Calculated properties

Compound; Symmetry; System; Theory; Electron work function [eV]
Fe3Ni2; Immm; (001) slab, 20.0 Å thick film; vdW-DF-cx; 4.0
Hf2ZrMoPb2; Immm; (001) slab, 15.1 Å thick film; DFT (PBEsol); 4.1